| Crystal | Symmetry | Case | Method | Remark | Result |
|---|---|---|---|---|---|
| WO3 | P21/c | C_i defect | DD-RSH-CAM | this charge state isn't settled | shortest C–O bond length, q = +4 1.25 Å; shortest C–O bond length, q = +3 1.25 Å |
| bare Cu(111) surface relative to amorphous HfO2 with 6.7 OH nm⁻² | - | initial uptake of tetrakis(tert-butoxo)hafnium after the inhibitor acetylacetone (enol) (100 Pa; a layer with a one-molecule gap in each cell wherever it stays), 10 Pa precursor partial pressure | transition-state theory on r2SCAN+rVV10 (no better than guessing on published processes) | this method missed its lab check on sticking probabilities; first steps on ideal surfaces, not a film's selectivity; one patch of a glass that a learned potential made; the limits are for a further step that takes 1 s or no time; this approach missed its lab check on selectivity; uptake on Cu(111) may be too high; uptake on HfO2 is rough | minimum log10 ratio of the uptake rate on Cu(111) to that on HfO2 at 150 °C 10.9; minimum log10 ratio of the uptake rate on Cu(111) to that on HfO2 at 250 °C 10.3; minimum log10 ratio of the uptake rate on Cu(111) to that on HfO2 at 350 °C 9.1; upper bound on log10 of the uptake-rate ratio, Cu(111) to HfO2, at 150 °C 19.5; upper bound on log10 of the uptake-rate ratio, Cu(111) to HfO2, at 250 °C 16.5; upper bound on log10 of the uptake-rate ratio, Cu(111) to HfO2, at 350 °C 14.5 |
| wurtzite AlN | P63mc | As on Al's site, charge +1, spin 1/2, about Cs symmetry, nucleus: As with 4 N at 1.92 to 2.04 Å, part of the defect, 2.04 Å from the atom with the most spin | hybrid DFT (HSE06) | this charge is never the stable one; the isotropic part lacks core polarization; in a test radical the isotropic part was over 25% off the all-electron value | ⁷⁵As isotropic hfcc 5560 MHz; ⁷⁵As anisotropic hyperfine constant b (A∥ = a + 2b) 18.9 MHz |
| Σ9 (114)[1-10] symmetric tilt grain boundary in CsCl-type RuAl | - | - | RPBE | not checked against measurements | grain boundary energy per unit area 1.459 J/m² |